Relaxed structures from a DFT study of the gas-phase addition W((CH3)3CN)2(N(CH3)2)2 + HCl → W((CH3)3CNH)((CH3)3CN)(N(CH3)2)2Cl

They can include metastable forms and fragments. Learned potentials proposed many of the starting structures.

A free molecule (12 C, 1 Cl, 31 H, 4 N and 1 W atoms, singlet), relaxed in ωB97X-D3(BJ):
49
pbc="F F F"
W 0.008 0.308 0.755
C 0.367 0.584 -2.774
H 1.39 0.189 -2.683
H -0.329 -0.168 -2.373
H 0.141 0.727 -3.843
C 0.236 1.903 -1.999
C 1.261 2.912 -2.535
H 1.101 3.103 -3.608
H 2.287 2.531 -2.405
H 1.177 3.871 -1.999
C -1.174 2.474 -2.193
H -1.937 1.731 -1.932
H -1.327 2.76 -3.246
H -1.319 3.366 -1.565
N 0.538 1.69 -0.569
H 1.436 2.087 -0.331
C 1.73 -3.135 1.494
H 0.836 -3.462 2.047
H 2.286 -2.42 2.119
H 2.367 -4.014 1.307
C 1.332 -2.47 0.17
C 0.489 -3.42 -0.689
H -0.423 -3.727 -0.152
H 1.069 -4.324 -0.932
H 0.196 -2.933 -1.632
C 2.579 -2.007 -0.593
H 3.24 -2.863 -0.8
H 3.128 -1.261 0
H 2.293 -1.546 -1.549
N 0.532 -1.309 0.5
C -0.474 1.879 3.161
H -0.503 2.628 2.353
H -1.328 2.072 3.835
H 0.47 2.036 3.714
N -0.542 0.532 2.62
C -0.412 -0.491 3.64
H -1.165 -0.343 4.435
H 0.593 -0.457 4.103
H -0.56 -1.487 3.202
C -2.72 1.232 0.476
H -2.181 2.16 0.717
H -3.257 0.906 1.387
H -3.461 1.478 -0.305
N -1.801 0.198 0.035
C -2.463 -0.907 -0.623
H -2.952 -0.579 -1.56
H -3.246 -1.342 0.028
H -1.739 -1.693 -0.865
Cl 2.231 1.002 1.659
